DFT results

* surface reaction between MoOF4* and Si(CH3)3* giving MoOF3* and SiF(CH3)3* on molybdenum (110): harmonic transition-state theory on optB88-vdW//rev-vdW-DF2 (remark: the same calculation in rev-vdW-DF2 missed its lab check on barriers; only an estimate, as no saddle converged) 200 °C forward rate constant per site at unit coverages, log10(k/s⁻¹) 8.1, 300 °C forward rate constant per site at unit coverages, log10(k/s⁻¹) 9.1, 400 °C forward rate constant per site at unit coverages, log10(k/s⁻¹) 9.8, log10 of the backward rate constant in site⁻¹ s⁻¹ at 300 °C and unit coverages 5.5